Computed values

formula  symmetry  system  functional  remark  result
Pd2Ge3  Pnma  (001) surface, 6.3 Å film  PBEsol  -  work function 4.44 eV
(110)-oriented tetragonal Ti5WMn4 surface  No. 123  6.3 Å thin film  PBEsol  -  density of states within about 0.2 eV of the Fermi level 1.265 states/eV per atom; spin polarisation near the Fermi level -25.31 %; largest spin moment on one atom 2.043 μB
tetragonal YTi2Ir2  No. 139  -  SevenNet-l3i5 (machine-learned potential)  doubtful: it relaxed to a cell whose proportions differ from the given one's by over 8%  volume 19.6 Å³/atom
(110)-oriented tetragonal Ta3WMo2 surface  No. 123  9.0 Å thin film  PBEsol  -  surface energy 3.03 J/m2
Sc7Te  Cmcm  I substituting for Te, 1 in 4  HSE06  doubtful: it includes the strain energy of another functional's geometry  substitution energy 1.27 eV
(010)-oriented orthorhombic MoPd5 surface  No. 65  17.4 Å thin film  LDA  -  work function 4.84 eV
YScO2  R-3m  (10-10) surface, 10.2 Å film  r2SCAN  -  work function 3.02 eV
orthorhombic perovskite ScAlO3  -  As-on-O substitution (AsO) (site 1 of 2), site fraction 1/24  HSE06  -  lattice constant a 5.204 Å; lattice constant b 7.572 Å; lattice constant c 4.973 Å; mean distance from the doped site to its 4 nearest neighbours 2.368 Å; change in volume per atom 5.914 %
tetragonal Y3RhZn2  No. 123  -  r2SCAN  -  lattice constant a 3.514 Å; lattice constant c 10.55 Å
(10-10)-oriented hexagonal EuCdSn surface  No. 186  8.5 Å thin film  HSE06  -  computed band gap 0.00 eV
MgIn5Se8  I-4m2  neutral N interstitial, 28-atom cell, from the pure elements  LDA  doubtful: it includes the strain energy of another functional's geometry  defect formation energy 1.75 eV
tetragonal Ba7Bi3O2  No. 139  neutral B in an interstitial position (B_{i}), supercell size: 24 atoms  HSE06  doubtful: the average over energy may be far from the value at the Fermi level itself, and can even change the other way  density of states within about 0.4 eV of the Fermi level 0.253 states/eV per atom